* Σ7(321)[-111] symmetric tilt GB of CsCl-type RuAl with Co replacing Ru, solute coverage of 3.0 nm⁻²: r²SCAN nearest-neighbour Co–Al spacing (minimum) 2.44 Å, nearest-neighbour Co–Ru spacing (minimum) 2.60 Å, Q_Bader of solute Co -1.37 e, expansion normal to the boundary relative to the clean boundary -0.11 Å